Calculated properties

second transition state in the aqueous oxidation of the Ge-Si bond of GeH(SiH3)(OH)-SiH3 (a cluster model of SiGe) by H2O2 with F⁻, 3 further explicit waters, etchant at 1 mol/L, its parts already together, multistep oxidation; at this point: 2 H transfers by ωB97M-V/SMD//B3LYP-D4 => Ge-Si Wiberg bond order (bond to the leaving group) 0.89, intrinsic atomic orbital charge on the central Ge 0.39 e, intrinsic atomic orbital charge on the leaving Si 0.60 e